DFT results

crystal  space group  case  theory  remark  energy of substitution [eV]
AlB2-type yttrium diboride  P6/mmm  Pt(Y) defect, 1/18 substitution  DFT-r2SCAN  doubtful: it includes the strain energy of another functional's geometry  2.17
Bi2TiO5  Cmc21  S(O) defect (1-fold site), 1/20 substitution  r2SCAN+D3(BJ)  doubtful: it includes the strain energy of another functional's geometry  2.64